Simulation summary

Formula	Space group	Case	Theory	Remark	²⁷Al nuclear quadrupole coupling constant (NQCC) [MHz]	η	Voronoi atomic spin population ρ [electrons]	Integrated s spin density inside the atomic PAW sphere [electrons]	l = 1 component of the spin population in the atom's PAW sphere [electrons]
α-Al2O3	R-3c	vacancy of Al, charge 0, spin 3/2, about C3 symmetry, nucleus: Al with 6 O at 1.84 to 1.99 Å, 1.87 Å from the atom with the most spin, mean of 3 alike	HSE06	the ground state is unsure	-2.18	0.39	-0.004	-0.002	-0.004